{"formula": "KLiS", "sg": "P4/nmm", "xc": "r2SCAN", "mean on-site force constant Φii of K [N/m]": 38, "mean on-site force constant Φii of Li [N/m]": 46, "mean on-site force constant Φii of S [N/m]": 70}
{"formula": "CaCd2", "sg": "Imma, no. 74", "xc": "r2SCAN", "mean on-site force constant Φii of Ca [N/m]": 43, "mean on-site force constant Φii of Cd [N/m]": 59}
{"formula": "Lu2MnS4 thiospinel", "xc": "r2SCAN", "mean on-site force constant Φii of Lu [N/m]": 147, "mean on-site force constant Φii of Mn [N/m]": 91, "mean on-site force constant Φii of S [N/m]": 117}
{"formula": "AgZn3(CO3)4", "sg": "C2", "xc": "r2SCAN", "mean on-site force constant Φii of Ag [N/m]": 105, "mean on-site force constant Φii of Zn [N/m]": 125, "mean on-site force constant Φii of C [N/m]": 858, "mean on-site force constant Φii of O [N/m]": 392}
{"formula": "BaMnP2S8", "sg": "P-3, no. 147", "xc": "r2SCAN", "mean on-site force constant Φii of Ba [N/m]": 40, "mean on-site force constant Φii of Mn [N/m]": 170, "mean on-site force constant Φii of P [N/m]": 318, "mean on-site force constant Φii of S [N/m]": 134}
{"formula": "Mg4P6ON12", "sg": "I-43m, no. 217", "xc": "r2SCAN", "mean on-site force constant Φii of Mg [N/m]": 154, "mean on-site force constant Φii of P [N/m]": 807, "mean on-site force constant Φii of O [N/m]": 140, "mean on-site force constant Φii of N [N/m]": 466}
{"formula": "Na3AlAs2", "sg": "Ibam, no. 72", "xc": "r2SCAN", "mean on-site force constant Φii of Na [N/m]": 32, "mean on-site force constant Φii of Al [N/m]": 131, "mean on-site force constant Φii of As [N/m]": 101}
{"formula": "CaSn2O5", "sg": "Cmcm, no. 63", "xc": "r2SCAN", "mean on-site force constant Φii of Ca [N/m]": 191, "mean on-site force constant Φii of Sn [N/m]": 390, "mean on-site force constant Φii of O [N/m]": 209}